{"formula": "Li2SrPuBr8", "sg": "P-1", "xc": "r²SCAN+rVV10", "hole effective mass at 22 degrees from the crystallographic a direction [m_0]": 1.8, "mh* at 22° from [1−10] [m_0]": 8.9, "hole mass 18° off the ab-plane normal [m_0]": 11}
{"formula": "CaCl6Cs2Cu2", "sg": "C2/m", "xc": "r²SCAN+rVV10 shifted to the HSE06 gap", "direct absorption edge (α = 1 μm⁻¹) [eV]": 4.47, "calculated energy difference ΔE (absorption onset minus band gap) [eV]": 0.14, "direct absorption edge (α = 10 μm⁻¹) [eV]": 5.12, "α_dir(589 nm) [per μm]": 0.00, "limiting efficiency of a 0.5-micrometre-thick solar cell based on the direct absorption spectrum [%]": 0.0}
{"formula": "Co2GaSc", "sg": "P4/mmm", "xc": "r²SCAN", "magnitude of e²qQ/h at the Co site [MHz]": 22.0, "Co NQR frequency ν_NQR (highest line) [MHz]": 4.64, "electric field gradient (EFG) Vzz at gallium nuclei [×10²¹ V/m²]": 6.52, "EFG asymmetry (Ga)": 0.00, "magnitude of e²qQ/h at the Ga site [MHz]": 27.0, "Ga NQR frequency ν_NQR (highest line) [MHz]": 13.5}
{"formula": "AgScSnZn", "sg": "Pmmm", "xc": "r²SCAN", "density of electronic states at εF [per eV per atom]": 0.48}
{"formula": "TiFe2Pd8", "sg": "C2/m", "xc": "r²SCAN", "magnetic polarization J [T]": 0.54, "electron spin polarisation at εF [%]": -25}
{"formula": "N3Ti2V2", "sg": "C2/m", "xc": "r²SCAN", "heat of formation [eV per atom]": -1.5}
{"formula": "B2GaLa2Rh5", "sg": "P4/mbm", "xc": "r²SCAN", "interband contribution to ε2 at 0.5 eV": 46, "interband contribution to ε2 at 0.75 eV": 38, "interband contribution to ε2 at 1 eV": 20, "interband contribution to ε2 at 1.25 eV": 14, "interband contribution to ε2 at 1.5 eV": 13, "interband contribution to ε2 at 2 eV": 17}
{"formula": "SrRuO4Cl", "sg": "P-1", "xc": "r²SCAN", "DOS effective mass md* of the conduction band [m_0]": 5.7, "effective density of states at the conduction band edge at 300 K [per cm³]": 3.5e+20, "ΔE to next CB (same spin) [eV]": 0.02, "absolute energy difference between the majority- and minority-spin conduction band edges [eV]": 0.24, "hole mass [m_0]": 8.5, "density of states effective mass of holes [m_0]": 6.3}